First-principles data

amorphous In-Zn oxide (In:Zn = 2:1), In atom (bonded to 5 O at 2.06 to 2.24 Å), defect-free, quenched sample 2 by r2SCAN (remark: such values missed their lab check, which had only other elements; a learned potential made the glass) => ¹¹⁵In quadrupolar coupling constant C_Q -81 MHz, ηQ 0.22
amorphous form of InGaZnO4, In atom (with a share of the trapped electrons; neighbours O at 2.10, 2.31 and 2.43 Å; nearest metal Zn at 2.64 Å; 2.85 Å from the defect) at interstitial H (charge -1; as a hydroxyl; nearest metals Ga at 2.3 Å, Ga at 2.5 Å, Zn at 2.8 Å, In at 2.9 Å and In at 3.0 Å) by LAK on r2SCAN geometries (remark: such values missed their lab check, which had only other elements; a learned potential made the glass; it may ionize in a larger cell; metals trap two of the electrons, and in HSE06 such forms are almost never as stable as charge +1; includes a lasting rearrangement of the glass) => ¹¹⁵In quadrupolar coupling constant C_Q -440 MHz, ηQ 0.51
amorphous In-Ga-Zn-O (In:Ga:Zn = 5:1:3), In atom (bonded to 5 O; to 6 O without the defect; 3.84 Å from the defect) at an O vacancy holding one H (charge +1; as H on metal; the missing O was bonded to 3 In and 1 Zn; nearest metals In at 1.9 Å, In at 2.5 Å, In at 2.5 Å, Zn at 2.6 Å and In at 3.3 Å) by r2SCAN (remark: such values missed their lab check, which had only other elements; a learned potential made the glass; includes a lasting rearrangement of the glass) => ¹¹⁵In quadrupolar coupling constant C_Q -207 MHz, ηQ 0.28
amorphous In-Ga-Zn-O (In:Ga:Zn = 4:2:3), In atom (bonded to 5 O at 2.04 to 2.19 Å), defect-free, melt-quenched sample 2 by r2SCAN with semicore states (remark: such values missed their lab check, which had only other elements; a learned potential made the glass) => ¹¹⁵In quadrupolar coupling constant C_Q 248 MHz
non-crystalline In-Zn oxide of metal composition In:Zn = 1:3, In atom (bonded to 5 O at 2.09 to 2.32 Å), defect-free, melt-quenched sample 2 by r2SCAN (remark: such values missed their lab check, which had only other elements; a learned potential made the glass) => ¹¹⁵In quadrupolar coupling constant C_Q -224 MHz, ηQ 0.13
amorphous In-Ga-Zn-O (In:Ga:Zn = 1:1:2), In atom (bonded to 5 O; 3.43 Å from the defect) at interstitial H (charge +1; as a hydroxyl; nearest metals Zn at 2.4 Å, Zn at 2.6 Å, Zn at 2.9 Å, In at 2.9 Å and In at 3.4 Å) by HSE06 on r2SCAN geometries (remark: such values missed their lab check, which had only other elements; a learned potential made the glass) => ¹¹⁵In quadrupolar coupling constant C_Q 283 MHz
amorphous In-Ga-Zn-O (In:Ga:Zn = 2:2:1), In atom (bonded to 6 O; to 5 O without the defect; 3.05 Å from the defect) at interstitial H (charge -1; as a hydroxyl; nearest metals In at 2.6 Å, In at 2.8 Å, In at 2.9 Å, Ga at 3.0 Å and In at 3.1 Å) by r2SCAN (remark: such values missed their lab check, which had only other elements; a learned potential made the glass; the structure isn't a minimum in HSE06; metals trap two of the electrons, and in HSE06 such forms are almost never as stable as charge +1; includes a lasting rearrangement of the glass) => ¹¹⁵In quadrupolar coupling constant C_Q -320 MHz, ηQ 0.33
amorphous form of In2O3, In atom (neighbours O at 2.08, 2.11, 2.11, 2.15 and 2.21 Å; nearest metal In at 3.12 Å; 2.4 Å from the defect) at interstitial H (charge +1; as a hydroxyl; nearest metals In at 2.4 Å, In at 2.4 Å, In at 2.8 Å, In at 2.9 Å and In at 3.3 Å) by r2SCAN (remark: such values missed their lab check, which had only other elements; a learned potential made the glass) => ¹¹⁵In quadrupolar coupling constant C_Q 272 MHz, ηQ 0.54
non-crystalline In-Zn oxide of metal composition In:Zn = 1:5, In atom (bonded to 6 O; 3.82 Å from the defect) at an O vacancy (charge 0; the missing O was bonded to 3 In; nearest metals In at 1.8 Å, In at 1.9 Å, In at 2.3 Å, Zn at 3.1 Å and Zn at 3.2 Å) by r2SCAN (remark: such values missed their lab check, which had only other elements; a learned potential made the glass) => ¹¹⁵In quadrupolar coupling constant C_Q -169 MHz, ηQ 0.10
amorphous In-Ga-Zn-O (In:Ga:Zn = 2:1:1), In atom (bonded to 4 O; to 5 O without the defect; 3.56 Å from the defect) at interstitial H (charge -1; as a hydroxyl; nearest metals In at 2.6 Å, In at 2.6 Å, Ga at 2.6 Å, In at 3.0 Å and In at 3.1 Å) by LAK on r2SCAN geometries (remark: such values missed their lab check, which had only other elements; a learned potential made the glass; it may ionize in a larger cell; metals trap two of the electrons, and in HSE06 such forms are almost never as stable as charge +1; includes a lasting rearrangement of the glass) => ¹¹⁵In quadrupolar coupling constant C_Q -321 MHz
amorphous In-Ga-Zn oxide (In:Ga:Zn = 3:1:2), In atom (bonded to 6 O; 3.16 Å from the defect) at interstitial H (charge -1; as H on metal; nearest metals Zn at 1.6 Å, In at 2.1 Å, Zn at 2.6 Å, Zn at 2.7 Å and Zn at 3.1 Å) by LAK on r2SCAN geometries (remark: such values missed their lab check, which had only other elements; a learned potential made the glass; usually not the lowest form at this charge) => ¹¹⁵In quadrupolar coupling constant C_Q -354 MHz
amorphous In-Zn oxide (In:Zn = 5:1), In atom (bonded to 4 O; to 6 O without the defect; 2.73 Å from the defect) at an O vacancy (charge +2; the missing O was bonded to 3 In and 1 Zn; nearest metals Zn at 2.5 Å, In at 2.6 Å, In at 2.7 Å, In at 2.7 Å and In at 3.0 Å) by LAK on r2SCAN geometries (remark: such values missed their lab check, which had only other elements; a learned potential made the glass; the sign means little, as η is near 1) => ¹¹⁵In quadrupolar coupling constant C_Q 313 MHz
amorphous In-Ga-Zn-O (In:Ga:Zn = 4:1:1), In atom (bonded to 6 O at 2.07 to 2.49 Å), defect-free, melt-quenched sample 4 by LAK on r2SCAN geometries (remark: such values missed their lab check, which had only other elements; a learned potential made the glass) => ¹¹⁵In quadrupolar coupling constant C_Q 217 MHz
amorphous In-Ga-Zn oxide (In:Ga:Zn = 2:1:2), In atom (with a share of the trapped electrons; neighbours O at 2.15, 2.18 and 2.46 Å; nearest metal In at 2.81 Å; 2.0 Å from the defect) at an O vacancy (charge 0; the missing O was bonded to 2 In and 2 Zn; nearest metals In at 2.0 Å, In at 2.2 Å, Zn at 2.6 Å, Zn at 3.1 Å and In at 3.7 Å) by HSE06 on r2SCAN geometries (remark: such values missed their lab check, which had only other elements; a learned potential made the glass; it may ionize in a larger cell) => ¹¹⁵In quadrupolar coupling constant C_Q -394 MHz, ηQ 0.59
non-crystalline In-Ga oxide of metal composition In:Ga = 3:1, In atom (with a share of the trapped electrons; neighbours O at 2.15, 2.18, 2.21 and 2.29 Å; nearest metal In at 3.12 Å; 3.82 Å from the defect) at interstitial H (charge -1; as a hydroxyl; nearest metals In at 2.6 Å, In at 2.6 Å, In at 3.2 Å, Ga at 3.2 Å and In at 3.3 Å) by r2SCAN (remark: such values missed their lab check, which had only other elements; a learned potential made the glass; it may ionize in a larger cell; metals trap two of the electrons, and in HSE06 such forms are almost never as stable as charge +1) => ¹¹⁵In quadrupolar coupling constant C_Q 153 MHz, ηQ 0.71
amorphous In-Ga-Zn-O (In:Ga:Zn = 1:4:1), In atom (bonded to 5 O at 2.09 to 2.25 Å), defect-free, melt-quenched sample 1 by HSE06 on r2SCAN geometries (remark: such values missed their lab check, which had only other elements; a learned potential made the glass; the sign means little, as η is near 1) => ¹¹⁵In quadrupolar coupling constant C_Q -259 MHz
amorphous In-Ga-Zn-O (In:Ga:Zn = 3:2:1), In atom (bonded to 5 O and 1 H; to 6 O without the defect; 2.29 Å from the defect) at an O vacancy holding one H (charge -1; as H on metal; the missing O was bonded to 3 In and 1 Ga; nearest metals Ga at 2.0 Å, In at 2.3 Å, In at 2.3 Å, In at 2.8 Å and Zn at 3.5 Å) by r2SCAN (remark: such values missed their lab check, which had only other elements; a learned potential made the glass; it may ionize in a larger cell; metals trap two of the electrons, and in HSE06 such forms are almost never as stable as charge +1; includes a lasting rearrangement of the glass) => ¹¹⁵In quadrupolar coupling constant C_Q 190 MHz, ηQ 0.80
amorphous In-Ga-Zn-O (In:Ga:Zn = 2:1:3), In atom (bonded to 5 O; to 4 O without the defect; 2.67 Å from the defect) at interstitial H (charge +1; as a hydroxyl; nearest metals Zn at 2.5 Å, Zn at 2.5 Å, In at 2.7 Å, Zn at 2.7 Å and In at 3.0 Å) by LAK on r2SCAN geometries (remark: such values missed their lab check, which had only other elements; a learned potential made the glass) => ¹¹⁵In quadrupolar coupling constant C_Q -240 MHz
non-crystalline In-Zn oxide of metal composition In:Zn = 1:1, In atom (bonded to 5 O; 3.91 Å from the defect) at an O vacancy holding one H (charge +1; as H on metal; the missing O was bonded to 4 In; nearest metals In at 2.1 Å, In at 2.2 Å, In at 2.2 Å, In at 2.4 Å and Zn at 3.5 Å) by LAK on r2SCAN geometries (remark: such values missed their lab check, which had only other elements; a learned potential made the glass) => ¹¹⁵In quadrupolar coupling constant C_Q 208 MHz
amorphous In-Ga-Zn-O (In:Ga:Zn = 10:1:1), In atom (bonded to 6 O; 3.44 Å from the defect) at interstitial H (charge -1; as a hydroxyl; nearest metals In at 2.6 Å, Ga at 2.7 Å, In at 2.7 Å, In at 3.1 Å and Zn at 3.2 Å) by HSE06 on r2SCAN geometries (remark: such values missed their lab check, which had only other elements; a learned potential made the glass; metals trap two of the electrons, and in HSE06 such forms are almost never as stable as charge +1; includes a lasting rearrangement of the glass) => ¹¹⁵In quadrupolar coupling constant C_Q 169 MHz
amorphous In-Ga-Zn-O (In:Ga:Zn = 3:1:1), In atom (bonded to 5 O; 3.81 Å from the defect) at an O vacancy (charge +2; the missing O was bonded to 2 In, 1 Ga and 1 Zn; nearest metals Zn at 2.1 Å, In at 2.4 Å, Ga at 2.5 Å, In at 2.7 Å and Zn at 3.3 Å) by r2SCAN (remark: such values missed their lab check, which had only other elements; a learned potential made the glass; includes a lasting rearrangement of the glass) => ¹¹⁵In quadrupolar coupling constant C_Q 153 MHz, ηQ 0.62
non-crystalline In-Ga oxide of metal composition In:Ga = 1:2, In atom (bonded to 5 O; 3.64 Å from the defect) at an O vacancy (charge 0; the missing O was bonded to 4 In; nearest metals In at 1.9 Å, In at 2.1 Å, In at 2.2 Å, Ga at 3.3 Å and In at 3.6 Å) by HSE06 on r2SCAN geometries (remark: such values missed their lab check, which had only other elements; a learned potential made the glass) => ¹¹⁵In quadrupolar coupling constant C_Q 120 MHz